Computed values

Compound	Symmetry	System	Theory	Result	observed
monoclinic CaCo2SiO6	C2/m	temperature: 300	r²SCAN+rVV10	κ_L along c at 300 K (r2SCAN-BTE) 10.34 W/m-K	-
orthorhombic InSI (indium thioiodide)	Pnma	-	r²SCAN+rVV10	E_f -0.6 eV/atom	-
hexagonal Ag3Sn intermetallic	P6_3/mmc	-	r2SCAN	theoretical density 9.74 g/cm³; formation energy with respect to competing phases 24 meV/atom; crystal binding energy relative to isolated atoms 2.94 eV/atom; DOS at the Fermi level 0.26 per eV per atom	Ag3Sn (Cu3Ti type (oP8), Pmmn): density = 9.93 g/cm³
orthorhombic cesium tantalum sulfide Cs4Ta2S11	Pca2_1	-	r²SCAN+rVV10	theoretical density 4.10 g/cm³; formation energy with respect to competing phases 2 meV/atom; crystal binding energy relative to isolated atoms 4.30 eV/atom	-
(10-12) hexagonal zirconium tantalum boride ZrTa2B6 surface	P6/mmm	-	r2SCAN	work function Φ 4.1 eV	-
(105) tetragonal silver copper aluminum sulfide AgCuAl2S4 surface	I-42m	-	r2SCAN	surface energy 0.6 J/m²	-
(211) tetragonal thallium tin bromide TlSn2Br5 surface	I4/mcm	-	r²SCAN+rVV10	surface energy 0.3 J/m²	-
monoclinic ZnGaGeN3	P2_1	-	r2SCAN	theoretical density 6.07 g/cm³; formation energy with respect to competing phases 3 meV/atom; crystal binding energy relative to isolated atoms 4.17 eV/atom	-